First-principles data

rutile TiO2 ((100) film at -3% biaxial strain, space group Pnnm, the ideal rutile cell's axes, single domain at 0 K and fixed strain) was studied in DFT (LDA) (remark: the same calculation in r2SCAN+rVV10 missed its lab check; undoped rutile TiO2 comes out much too soft), where its relative permittivity normal to the film between −1 and +1 MV/cm equals 153, its out-of-plane ΔP at 1 MV/cm equals 13.43 μC/cm² and its capacitive energy density at 1 MV/cm (E ⊥ film plane) equals 6.37 J/cm³.